Calculated properties

Q: What does r2SCAN meta-GGA give for a lead-on-bismuth substitution in La5Rh2Bi in Fmmm (sublattice concentration 1/4) (remark: doubtful: the k-mesh, or the interpolation on it, may be too coarse)?
A: The a is 11.55 Å and the b is 11.61 Å.